First-principles data

Calculations on trigonal ZnSiF6 (space group P-31c) with DFT (r2SCAN) yield a mean Bader basin volume (Zn) of 8.6 Å³, a mean Bader basin volume (Si) of 2.3 Å³ and a mean Bader basin volume (F) of 12.4 Å³.